First-principles data

r²SCAN run on ZnCu2 (#141) finished: electronic density of states at the Fermi level N(E_F) = 0.28 per eV per atom
r²SCAN run on Bi6O8S (#148) finished: EFG tensor eigenvalue V_zz for Bi = -60.8 ×10²¹ V/m², Bi quadrupolar asymmetry parameter η_Q = 0.31, size of the Bi NMR quadrupolar coupling C_Q = 620 MHz, highest pure quadrupole resonance frequency of bismuth = 103 MHz, EFG tensor eigenvalue V_zz for S = -1.53 ×10²¹ V/m², S quadrupolar asymmetry parameter η_Q = 0.00
r²SCAN run on Fe2Rh3Al (Cmmm) finished: ε_2 at 3 eV excluding the intraband (Drude) term = 22, ε_2 at 5 eV excluding the intraband (Drude) term = 6.4
r2SCAN+rVV10 run on MgTlRbI4 (#11) finished: n(Rb 4p) per atom summed over filled states = 6.0, band center ε_4p − E_VBM of occupied Rb states = -10.02 eV, n(Tl 6s) per atom summed over filled states = 2.0, band center ε_6s − E_VBM of occupied Tl states = -3.77 eV, n(Tl 6p) per atom summed over filled states = 0.9, n(I 5p) per atom summed over filled states = 5.6